With r2SCAN+rVV10, we obtain for a Pca2_1 Hf0.5Zr0.5O2 (101) slab in vacuum (8 cation layers) (polar axis c, Hf and Zr in alternate planes, with 3 H2O taken up on each face per 37 Å² cell) (remark: not checked against measurements; it may have no barrier to the lower form; only metastable) a polar displacement Δz (cation minus anion) in the central layers of the slab, toward the positive surface of 0.064 angstrom.
Calculations on a free-standing (101) film of 5 cation layers cut from tetragonal (P42/nmc) ZrO2 (indexed on a 3.6 × 3.6 × 5.2 Å cell, with 4 × (O replaced by 2 F) on each face per 45 Å² cell) with r2SCAN+rVV10 (remark: not checked against measurements; it may have no barrier to the lower form; only metastable) yield a magnitude of the in-plane relative cation–anion displacement in the middle of the slab of 0.057 angstrom.